First-principles data

Formula, Symmetry, System, Theory, Remark, Result
surface reaction RhF₆_ads → RhF₅_ads + F_ads on Rh(111) with 6.0 × 10¹⁴ cm⁻² of preadsorbed CH₃, -, supercell area of 1.01 nm², harmonic transition-state theory on optB88-vdW//rev-vdW-DF2, "the same calculation in rev-vdW-DF2 missed its lab check on clean surfaces' barriers; the search may have missed a lower arrangement of the layer; may be too fast, as any rise to the separated fragments isn't counted", log₁₀ of the forward rate constant k_f (s⁻¹) at 200 °C 6.1; log₁₀ of the forward rate constant k_f (s⁻¹) at 300 °C 7.2; log₁₀ of the forward rate constant k_f (s⁻¹) at 400 °C 8.0
amorphous indium gallium zinc oxide with an atomic ratio of In:Ga:Zn = 5:1:3, -, "O atom (neighbours Ga at 1.88 Å (which has 3 O), In at 2.05 Å (5 O), In at 2.18 Å (6 O); 2.96 Å from the defect) at an O vacancy (charge 0; the missing O was bonded to 1 In, 1 Ga and 1 Zn; nearest metals Ga at 1.4 Å, Zn at 1.6 Å, In at 2.1 Å, Zn at 3.3 Å and Zn at 3.4 Å)", r²SCAN ΔSCF, not checked against measurements; a learned potential made the glass, ΔE_B(O 1s) with respect to the pristine-film O average -0.28 eV
zinc-blende GaP, F-43m, "Pt on Ga's site, net spin 1 μB at charge -2 and 0 μB at charge -3", r2SCAN, this method missed its lab check, triple acceptor level (3-/2-) above E_v 1.76 eV; triple acceptor level (3-/2-) below E_c 0.09 eV
bixbyite In2O3, Ia-3, "Mg on In's site next to Mo on In's site, charge +2, on the In site with 6 O at 2.18 Å and the In site with 6 O at 2.13 to 2.23 Å, atom: Mo with 6 O at 1.82 to 2.16 Å, part of the defect", r2SCAN, -, ground-state Bader charge of Mo 2.78 e